Calculations on Nb diffusion along the Σ13 (431)[-111] symmetric tilt grain boundary in bcc Mo with PBEsol (remark: the same calculation in r2SCAN missed its lab check) yield an activation energy for migration of the Nb–vacancy pair on Mo sites along [-111] of 1.56 eV, an activation energy for migration of the Nb–vacancy pair on Mo sites along [2-57] of 1.82 eV, a migration activation energy E_m of interstitial(cy) Nb parallel to [-111] of 1.60 eV and a migration activation energy E_m of interstitial(cy) Nb parallel to [2-57] of 1.60 eV.